D019 WCo3 in P63/mmc, -1.5% biaxial strain in the (10-10) plane | EAM (force field) (remark: without LO-TO splitting) | highest zone-center phonon 304 cm-1
BaAu3Ag2 in P6/mmm | vdW-DF2 | volume 26 Å³/atom